Calculated properties

Crystal & Symmetry & Case & Theory & Remark & Result \\
\hline
CH$_{2}$CH/ε-TaN(10-11) (N-terminated surface) & - & - & r2SCAN+rVV10//rev-vdW-DF2 & the same calculation in rev-vdW-DF2 missed its lab check & E$_{form}$ using CH$_{4}$ gas and H$_{2}$ gas as references 0.81 eV \\
polar orthorhombic (Pca21) HfO2 with Ce on 6.25% of the cation sites & - & (111) film at 0% biaxial strain, one quasi-random Hf30Ce2O64 cell, uniform polarization reversal with the polar and spacer layers swapping roles & r2SCAN+rVV10 & not checked against measurements; another path to the same state is lower & switching barrier E$_{b}$ 86.0 meV per formula unit \\
gas-phase dissociation GeH3(NHMe) → GeH2(NHMe) + H & - & - & PBE0-D3(BJ)//ωB97X-D3(BJ) & not checked against measurements & 0 K bond dissociation energy 3.24 eV \\
bare monoclinic HfO2(-111) & - & surface Hf atom (bonded to 6 O, and to Cl of the adsorbate; 1.3 Å below the adsorbate-free surface's top heavy atom; one of 2 alike) beside intact adsorbed BCl3, coverage 0.76 per nm² & PBEsol ΔSCF on r2SCAN+rVV10 geometries & its lab check passed, but had no case like this; less sure for a transition metal in a compound & Hf 4f7/2 CLS relative to the substrate component 0.10 eV \\
gas-phase dissociative electron attachment e⁻ + GeH2(NMe2) → GeH(NMe2) + H⁻ & - & - & CCSD(T)//ωB97X-D3(BJ) & not checked against measurements & 0 K thermochemical limit for the reaction 0.92 eV \\
one bismuth atom on an unsupported, defect-free monolayer of InSe & - & - & r2SCAN+rVV10 & this method missed its lab check & binding energy at the global-minimum site with respect to the free atom, positive if bound 0.27 eV; transition-state energy for penetration relative to the free atom 1.41 eV; lowest-energy-site energy with respect to bulk bismuth 2.27 eV; E$_{TS}$ for penetration vs. bulk Bi 3.96 eV \\
conversion of surface-bound cyclo[CCCH$_{2}$CHCCHCH$_{2}$CH] to cyclo[CCCH$_{2}$CHCCCH$_{2}$CH] by O adatoms, with OH* as co-product, on Ir(111) & - & - & r2SCAN+rVV10//rev-vdW-DF2 & the same calculation in rev-vdW-DF2 missed its lab check; a much lower path may exist & activation barrier from reactants adsorbed at infinite separation 1.66 eV \\
free pair of neutral silicon and chromium atoms & - & lowest-energy state found, separate α and β spatial orbitals & scalar-relativistic r2SCAN & - & expectation value of the S² operator with the atoms 1 Å apart 2.01; expectation value of the S² operator with the atoms 1.1 Å apart 6.01; expectation value of the S² operator with the atoms 1.2 Å apart 6.05; expectation value of the S² operator with the atoms 1.3 Å apart 6.06; expectation value of the S² operator with the atoms 1.4 Å apart 6.09; expectation value of the S² operator with the atoms 1.5 Å apart 6.15 \\
Si2ON2 & Cmc21 & Mn on Si's site, with the pure elements as reservoirs & HSE & a hybrid suits this metal reservoir poorly; not checked against measurements & defect formation enthalpy with the Fermi energy at midgap 3.27 eV; thermodynamically stable charge state at E$_{F}$ = E$_{VBM}$ + E$_{g}$/2 -1 e; defect formation energy ΔH$_{D}$,q (q = +1, E$_{F}$ = E$_{V}$) 3.42 eV; defect formation energy ΔH$_{D}$,q (q = 0, E$_{F}$ = E$_{V}$) 4.44 eV; defect formation energy ΔH$_{D}$,q (q = -1, E$_{F}$ = E$_{V}$) 6.57 eV; defect formation energy ΔH$_{D}$,q (q = -2, E$_{F}$ = E$_{V}$) 10.38 eV \\
gas-phase reaction Sn(NEtMe)4 + H2S → Sn(NEtMe)3(SH) + HNEtMe & - & - & r2SCAN-D4//PBE0-D3(BJ) & not checked against measurements & ΔrH(298 K) -70.3 kJ/mol \\
amorphous In-Ga-O with In:Ga = 2:1 & - & O atom (bonded to 2 In and 1 Ga at 1.81 to 2.14 Å), non-defective cell, melt-quench realization 2 & r2SCAN with semicore states & such values missed their lab check; a learned potential made the glass & ¹⁷O C_Q 5.84 MHz \\
adsorbed N(CH$_{3}$)$_{3}$ on the Al/Rh-terminated (110) surface of RhAl & - & A = 1.01 nm² & rev-vdW-DF2 & - & Φ at 1.0 adsorbates per nm² 3.91 eV; mean net charge per adsorbate from Bader analysis, coverage 1.0 per nm² -0.09 e; Φ at 2.0 adsorbates per nm² 3.21 eV; mean net charge per adsorbate from Bader analysis, coverage 2.0 per nm² -0.11 e; Φ at 3.0 adsorbates per nm² 2.96 eV; mean net charge per adsorbate from Bader analysis, coverage 3.0 per nm² -0.08 e \\
gaseous Ni(C4H7N2O2)2 (C4H7N2O2 has SMILES CC(=N[O-])C(C)=NO) & - & from the crystal with space group C2/c & rev-vdW-DF2 & - & dipole moment 0.00 D; lowest harmonic vibrational frequency 12 1/cm; average Ni–N bond length 1.873 angstrom \\
3C-SiC & F-43m, cubic & chromium-for-silicon substitution (CrSi), neutral defect with 2 unpaired electrons, concentration 1 × 10²⁰ cm⁻³ & PBEsol (partly with r2SCAN force constants) + T-matrix and Boltzmann transport & the same calculation in r2SCAN missed its lab check; leaves out scattering by the defect's spin or reorientation; may not be converged in the phonon mesh; from a small supercell, whose images affect the defect strongly & 200 K lattice thermal conductivity 411 W/m·K; 400 K lattice thermal conductivity 196 W/m·K; 600 K lattice thermal conductivity 134 W/m·K \\
bare W(110) & - & ordered monolayer of the alkyne C12H5F17 (R-C≡CH → RCC* + ½ H2, R = 1H,1H,2H,2H-perfluorodecyl) & BEEF-vdW on rev-vdW-DF2 geometries & this kind of calculation missed its lab check & packing density with the lowest energy per molecule among 2.36, 2.83 and 3.54 3.54 molecules/nm² \\
α-cristobalite SiO2(101) with 4.9 single silanols per nm² & - & reaction O-GaMe2* + H2O → O-GaMe(OH)* + CH4 (co-reactant's ligand exchange; following O-H* + GaMe3 → O-GaMe2* + CH4; the grafted Ga is bonded to one O and one OH of the surface), 1.63 nm² cell & transition-state theory on HSE06-D3(BJ)//r2SCAN+rVV10 & r2SCAN+rVV10 missed its lab check on barriers & common logarithm of the barrier-crossing frequency per free site, in s⁻¹, from the gas at 1 Torr and 200 °C -2.0; common logarithm of the barrier-crossing frequency per free site, in s⁻¹, from the gas at 1 Torr and 300 °C -1.5; common logarithm of the barrier-crossing frequency per free site, in s⁻¹, from the gas at 1 Torr and 400 °C -1.0; log10 k (s⁻¹) for barrier crossing from the adsorbed state, 100 °C -3.7; log10 k (s⁻¹) for barrier crossing from the adsorbed state, 200 °C -0.5; log10 k (s⁻¹) for barrier crossing from the adsorbed state, 300 °C 1.5 \\
the gas-phase dissociation NEtMe → MeN=CH2 + CH3 & - & parent molecule: ethylmethylaminyl radical & B2GP-PLYP-D3(BJ)//ωB97X-D3(BJ) & not checked against measurements & 0 K bond dissociation energy 0.95 eV \\
free pair of neutral copper and tin atoms & - & lowest state identified, atoms colliding head-on, vs. initial relative kinetic energy & scalar-relativistic LDA & not checked against measurements & distance of closest approach at 1000 eV 0.624 angstrom; distance of closest approach at 3000 eV 0.451 angstrom \\
adsorbed NH on β-phase Mo$_{2}$N(001) with a mixed Mo–N termination & - & - & rev-vdW-DF2 & - & closest N(ads)–Mo(surf) contact 2.23 angstrom; internal N-H bond length of the adsorbate 1.03 angstrom \\
amorphous In-Zn-O with In:Zn = 1:1 & - & O atom (bonded to 3 In and 1 Zn at 2.00 to 2.23 Å), non-defective cell, melt-quench realization 1 & r2SCAN with semicore states & such values missed their lab check; a learned potential made the glass & ¹⁷O C_Q -1.84 MHz \\
a-InGaZnO$_{4}$ at a low density of 5.24 g/cm³ & - & O atom (bonded to 1 In, 1 Ga and 1 Zn; 2.70 Å from the defect) at an O vacancy holding two H (charge +2; as one H on metal and a hydroxyl; the missing O was bonded to 2 Ga and 2 Zn; nearest metals Ga at 1.8 Å, Ga at 1.9 Å, Zn at 2.6 Å, Zn at 3.4 Å and Zn at 3.6 Å) & r²SCAN & such values missed their lab check; a learned potential made the glass; includes a lasting rearrangement of the glass & ¹⁷O C_Q 5.13 MHz; η$_{Q}$ 0.83 \\
an isolated pair of neutral Fe and Xe atoms & - & lowest electronic state found, relative to the separate atoms & scalar-relativistic ωB97M-V & not checked against measurements & energy relative to the separated atoms at R = 0.3 Å 8680.4 eV; energy relative to the separated atoms at R = 0.35 Å 5865.1 eV; energy relative to the separated atoms at R = 0.4 Å 4114.4 eV; energy relative to the separated atoms at R = 0.45 Å 2950.2 eV; energy relative to the separated atoms at R = 0.5 Å 2111.8 eV; energy relative to the separated atoms at R = 0.6 Å 1137.4 eV \\
hcp Ru(0001) / 3 atomic planes of Ta-terminated rock-salt TaN(111) / fcc Rh(111) junction & - & bottom/middle/top, surface cell ratio 4:3:4, ε$_{max}$ = 0.3%, in-plane rotation of close-packed rows between adjacent crystals 30° (lower interface), 30° (upper interface) & PBEsol + Landauer transport & the same calculation in r2SCAN missed its lab check on sharp joins of pure metals; an idealized interface & resistance–area product (RA) 0.976 fΩ m²; electron reflection coefficient R (mean), bottom Ru side incidence 60.1 %; average probability that an electron coming from the upper Rh is reflected 69.6 %; Landauer conductance per unit cross-sectional area 0.6643 ×10¹⁵ S/m² \\
bare Mo(110) surface & - & C atom (in C2H6N; bonded to 3 H and N; one of 2 alike) of the adsorbed product of the step Hf(NMe2)4 → Hf(NMe2)3* + NMe2*, surface concentration Γ = 0.89 nm⁻² & PBEsol ΔSCF on r2SCAN+rVV10 geometries & its lab check passed, but had no case like this; the product may have lower forms & C 1s BE (vs. E$_{F}$, one-point calibration to experiment) 285.35 eV \\
[WO$_{2}$(C$_{6}$H$_{4}$NO$_{2}$)(OH)(H$_{2}$O)] (solvent: water) & - & octahedral, singlet, ligand bound by 1 carboxyl O and 1 ring N; ligand, in any protonation state: picolinate & ωB97M-V/SMD//B3LYP-D4 with 12 explicit outer waters & - & total intrinsic atomic orbital (IAO) charge on the outer waters 0.05 e \\
the gas-phase dissociative ionization e⁻ + Mo(OMe) → Mo + OCH3⁺ (rearranged) + 2 e⁻ & - & - & CCSD(T)//ωB97X-D3(BJ) & not checked against measurements & 0 K thermochemical limit for the reaction 10.21 eV \\
boron adatom on a free-standing trigonal-prismatic (2H) WS$_{2}$ monolayer & - & - & r2SCAN+rVV10 & the same atoms are lower as another defect; not checked against measurements & E$_{f}$ (q = 0) vs. α-B 4.22 eV \\
gas-phase dissociative ionization e⁻ + n-C5H12 → CH3CHCH2CH2CH3⁺ + H + 2 e⁻ & - & parent molecule: pentane & CCSD(T)//ωB97X-D3(BJ) & - & 0 K thermochemical limit for the reaction 11.27 eV \\
the gas-phase dissociative ionization e⁻ + MgCp(NHMe) → MgCp⁺ + NHMe + 2 e⁻ & - & - & r2SCAN-D4//ωB97X-D3(BJ) & not checked against measurements & 0 K thermochemical limit for the reaction 9.50 eV \\
perovskite SrTiO3 with 1 Ba for Sr in 4 formula units & - & (001) film at -1% biaxial strain, space group P4mm & r2SCAN+rVV10 & not checked against measurements; for one orientation of the dopants & O-projected weight of the valence band edge 0.99; relative contribution of Ti orbitals to the CB edge 0.95 \\
amorphous SiBCN containing 8 atomic percent hydrogen (modeled as Si$_{28}$B$_{24}$N$_{54}$C$_{8}$H$_{10}$) & - & reaction B-N + H2O → B-OH + H-N of one molecule with one B-N bond, one scissile bond of 1.46 Å, chosen for a low-energy TS, B under attack linked to 2 N and 1 C, leaving-group N linked to 1 B and 2 Si at 109° and 114° to the scissile bond & r2SCAN+rVV10 & not checked against measurements; the glass is a bond-switching model; this glass's gap and easiest reactions may be those of defects & reactant complex energy with respect to the isolated molecule and the empty glass -0.78 eV \\
otherwise H-covered Si(001)-2×1 with unrebonded SB steps & - & reaction SiH2CH3* + H* → SiH2* + CH4(g) (elimination from an adsorbed fragment; the group's CH3 leaves with the other site's H) at two neighbouring atoms of a step's edge (Si-SiH2CH3 and Si-H), 4.73 nm² cell & HSE06-D3(BJ)//r2SCAN+rVV10 & not checked against measurements; the path's product lies well above the lowest & reverse activation energy from the adsorbed products 0.78 eV \\